Computed values

HSE06 predicts that Ru on Al's site in α-Al2O3 [R-3c] (in its lowest form at each charge) (remark: the supercell may bias an open shell's anisotropy; not checked against measurements) has a change in formation energy at a hydrostatic volume change of -1.5% (charge +1, Fermi level at the valence band top) of 147 meV, a change in formation energy at a hydrostatic volume change of +1.5% (charge +1, Fermi level at the valence band top) of -140 meV, a change in formation energy at -2% biaxial strain in the (001) plane (charge +1, Fermi level at the valence band top) of 352 meV, a change in formation energy at +2% biaxial strain in the (001) plane (charge +1, Fermi level at the valence band top) of -134 meV, a change in formation energy at -1% strain under uniaxial stress along [100] in the most favourable orientation (charge +1, Fermi level at the valence band top) of 46 meV and a change in formation energy at +1% strain under uniaxial stress along [100] in the most favourable orientation (charge +1, Fermi level at the valence band top) of -33 meV. HSE06 predicts that the (Al_Zr–H_i) defect complex in monoclinic zirconium oxide [No. 14] (most stable geometry for each charge state) (remark: not checked against measurements) has a change in formation energy at a hydrostatic volume change of -1.5% (charge 0) of -40 meV, a change in formation energy at a hydrostatic volume change of +1.5% (charge 0) of 42 meV, a change in formation energy at -2% biaxial strain in the (001) plane (charge 0) of -370 meV, a change in formation energy at -1% strain under uniaxial stress along [100] (charge 0) of -7 meV and a change in formation energy at +1% strain under uniaxial stress along [100] (charge 0) of 10 meV. HSE06 predicts that the (Hf_In–O_i) defect complex in indium gallium zinc oxide [No. 10] (no cation disorder, lowest-energy defect geometry at each charge) (remark: not checked against measurements) has a change in formation energy at a hydrostatic volume change of -1.5% (charge +1, Fermi level at the valence band top) of 170 meV, a change in formation energy at a hydrostatic volume change of +1.5% (charge +1, Fermi level at the valence band top) of -164 meV, a change in formation energy at -2% biaxial strain in the (001) plane (charge +1, Fermi level at the valence band top) of 34 meV, a change in formation energy at +2% biaxial strain in the (001) plane (charge +1, Fermi level at the valence band top) of 13 meV, a change in formation energy at -1% strain under uniaxial stress along [100] (charge +1, Fermi level at the valence band top) of 45 meV and a change in formation energy at +1% strain under uniaxial stress along [100] (charge +1, Fermi level at the valence band top) of -43 meV. HSE06 gives P on C's site in 4H-SiC [P63mc] (in its lowest form at each charge) (remark: not checked against measurements) a change in formation energy at a hydrostatic volume change of -1.5% (charge +1, Fermi level at the valence band top) of 253 meV, a change in formation energy at a hydrostatic volume change of +1.5% (charge +1, Fermi level at the valence band top) of -246 meV, a change in formation energy at -2% biaxial strain in the (001) plane (charge +1, Fermi level at the valence band top) of 703 meV, a change in formation energy at +2% biaxial strain in the (001) plane (charge +1, Fermi level at the valence band top) of -489 meV, a change in formation energy at -1% strain under uniaxial stress along [100] (charge +1, Fermi level at the valence band top) of 187 meV and a change in formation energy at +1% strain under uniaxial stress along [100] (charge +1, Fermi level at the valence band top) of -82 meV. HSE06 gives interstitial F next to interstitial H in bixbyite In2O3 [Ia-3] (in its lowest form at each charge) (remark: the supercell may bias an open shell's anisotropy; not checked against measurements) a change in formation energy at a hydrostatic volume change of -1.5% (charge +1, Fermi level at the valence band top) of 175 meV, a change in formation energy at a hydrostatic volume change of +1.5% (charge +1, Fermi level at the valence band top) of -172 meV, a change in formation energy at -2% biaxial strain in the (001) plane in the most favourable orientation (charge +1, Fermi level at the valence band top) of 171 meV, a change in formation energy at +2% biaxial strain in the (001) plane in the most favourable orientation (charge +1, Fermi level at the valence band top) of -348 meV, a change in formation energy at -1% strain under uniaxial stress along [110] in the most favourable orientation (charge +1, Fermi level at the valence band top) of -3 meV and a change in formation energy at +1% strain under uniaxial stress along [110] in the most favourable orientation (charge +1, Fermi level at the valence band top) of -70 meV. HSE06 gives Co_Si in elemental silicon-I (most stable geometry for each charge state) a change in formation energy at a hydrostatic volume change of -1.5% (charge -2, Fermi level at the valence band top) of -4 meV, a change in formation energy at a hydrostatic volume change of +1.5% (charge -2, Fermi level at the valence band top) of -1 meV, a change in formation energy at -1% strain under uniaxial stress along [110] in the most favourable orientation (charge -2, Fermi level at the valence band top) of -151 meV and a change in formation energy at +1% strain under uniaxial stress along [110] in the most favourable orientation (charge -2, Fermi level at the valence band top) of -81 meV. HSE06 gives N on O's site next to a vacancy of O in rutile GeO2 [P42/mnm] (in its lowest form at each charge) (remark: not checked against measurements) a change in formation energy at a hydrostatic volume change of -1.5% (charge -1, Fermi level at the valence band top) of 99 meV, a change in formation energy at a hydrostatic volume change of +1.5% (charge -1, Fermi level at the valence band top) of -112 meV, a change in formation energy at -2% biaxial strain in the (001) plane (charge -1, Fermi level at the valence band top) of 319 meV, a change in formation energy at +2% biaxial strain in the (001) plane (charge -1, Fermi level at the valence band top) of -378 meV, a change in formation energy at -1% strain under uniaxial stress along [100] in the most favourable orientation (charge -1, Fermi level at the valence band top) of 47 meV and a change in formation energy at +1% strain under uniaxial stress along [100] in the most favourable orientation (charge -1, Fermi level at the valence band top) of -50 meV. HSE06 predicts that Pt_i in β-trisilicon tetranitride (most stable geometry for each charge state) (remark: not checked against measurements) has a change in formation energy at a hydrostatic volume change of -1.5% (charge -2, Fermi level at the valence band top) of 96 meV, a change in formation energy at a hydrostatic volume change of +1.5% (charge -2, Fermi level at the valence band top) of -99 meV, a change in formation energy at -2% biaxial strain in the (001) plane (charge -2, Fermi level at the valence band top) of 20 meV, a change in formation energy at +2% biaxial strain in the (001) plane (charge -2, Fermi level at the valence band top) of -36 meV, a change in formation energy at -1% strain under uniaxial stress along [100] in the most favourable orientation (charge -2, Fermi level at the valence band top) of -22 meV and a change in formation energy at +1% strain under uniaxial stress along [100] in the most favourable orientation (charge -2, Fermi level at the valence band top) of -23 meV. HSE06 predicts that the (F_O–F_O) defect complex in ferroelectric orthorhombic hafnium dioxide (most stable geometry for each charge state) (remark: not checked against measurements) has a change in formation energy at a hydrostatic volume change of -1.5% (charge 0) of 46 meV, a change in formation energy at a hydrostatic volume change of +1.5% (charge 0) of -48 meV, a change in formation energy at -2% biaxial strain in the (001) plane (charge 0) of -82 meV, a change in formation energy at -1% strain under uniaxial stress along [100] (charge 0) of -6 meV and a change in formation energy at +1% strain under uniaxial stress along [100] (charge 0) of -3 meV. HSE06 gives Mn on Hf's site in HfSiO4 [I41/amd] (in its lowest form at each charge) (remark: the supercell may bias an open shell's anisotropy; not checked against measurements) a change in formation energy at a hydrostatic volume change of -1.5% (charge -2, Fermi level at the valence band top) of 124 meV, a change in formation energy at a hydrostatic volume change of +1.5% (charge -2, Fermi level at the valence band top) of -139 meV, a change in formation energy at -2% biaxial strain in the (001) plane (charge -2, Fermi level at the valence band top) of 106 meV, a change in formation energy at +2% biaxial strain in the (001) plane (charge -2, Fermi level at the valence band top) of -212 meV, a change in formation energy at -1% strain under uniaxial stress along [100] in the most favourable orientation (charge -2, Fermi level at the valence band top) of 28 meV and a change in formation energy at +1% strain under uniaxial stress along [100] in the most favourable orientation (charge -2, Fermi level at the valence band top) of -45 meV. HSE06 gives the (O_P–P_In) defect complex in zinc-blende indium(III) phosphide (most stable geometry for each charge state) a change in formation energy at a hydrostatic volume change of -1.5% (charge +3, Fermi level at the valence band top) of 21 meV, a change in formation energy at a hydrostatic volume change of +1.5% (charge +3, Fermi level at the valence band top) of -34 meV, a change in formation energy at -2% biaxial strain in the (001) plane in the most favourable orientation (charge +3, Fermi level at the valence band top) of 208 meV, a change in formation energy at +2% biaxial strain in the (001) plane in the most favourable orientation (charge +3, Fermi level at the valence band top) of 309 meV, a change in formation energy at -1% strain under uniaxial stress along [110] in the most favourable orientation (charge +3, Fermi level at the valence band top) of 135 meV and a change in formation energy at +1% strain under uniaxial stress along [110] in the most favourable orientation (charge +3, Fermi level at the valence band top) of 59 meV. HSE06 gives W_i in zinc-blende gallium(III) arsenide [No. 216] (most stable geometry for each charge state) a change in formation energy at a hydrostatic volume change of -1.5% (charge +2, Fermi level at the valence band top) of 83 meV, a change in formation energy at a hydrostatic volume change of +1.5% (charge +2, Fermi level at the valence band top) of -77 meV, a change in formation energy at -2% biaxial strain in the (001) plane in the most favourable orientation (charge +2, Fermi level at the valence band top) of 261 meV, a change in formation energy at +2% biaxial strain in the (001) plane in the most favourable orientation (charge +2, Fermi level at the valence band top) of 130 meV, a change in formation energy at -1% strain under uniaxial stress along [110] in the most favourable orientation (charge +2, Fermi level at the valence band top) of 138 meV and a change in formation energy at +1% strain under uniaxial stress along [110] in the most favourable orientation (charge +2, Fermi level at the valence band top) of 30 meV.